DFT-PBEsol run on BaMn2Sb2O (space group P4/mmm) finished: volume per atom = 21.2 A^3/atom
rSCAN run on tetragonal AlGa2NP2 (space group #119), ε_biax = -2.4% in the (001) plane finished: volume per atom = 16.7 A^3/atom